First-principles data

* Mg4S2SeTe (P3m1): GLLB-SC computed band gap 3.22 eV
* cubic strontium iron niobate (Fm$\bar{3}$m): HLE17 net spin moment 0.50 μB per atom